Ti5Fe in C2/m
functional: PBEsol
DOS within ~0.2 eV of E_F: 1.338 states/eV per atom

Hf2Ir3Ni3 in Pmmm
functional: MS-PBEl
DOS within ~0.2 eV of E_F: 0.793 states/eV per atom

CoPtPb8 in C222
functional: PBEsol
DOS within ~0.2 eV of E_F: 0.607 states/eV per atom

LaSc3As4 in Cmmm
functional: r2SCAN
DOS within ~0.2 eV of E_F: 0.099 states/eV per atom

MoWPt4 in C2/m
functional: vdW-DF-C09
DOS within ~0.2 eV of E_F: 0.578 states/eV per atom

Zr2FeSi2 in C2/m, -1.5% uniaxial strain along [001]
functional: AM05
DOS within ~0.2 eV of E_F: 0.547 states/eV per atom

Ti4C3O in R-3m
functional: r2SCAN
DOS within ~0.2 eV of E_F: 0.378 states/eV per atom

LiScTaCoCu2Al3 in Pm, +1.6% biaxial strain in the (001) plane, other dimensions held
functional: PBEsol
DOS within ~0.2 eV of E_F: 0.725 states/eV per atom
strain energy E_s: 5.408 meV per atom
mean in-plane stress σ_∥ (positive = tensile): 3.425 GPa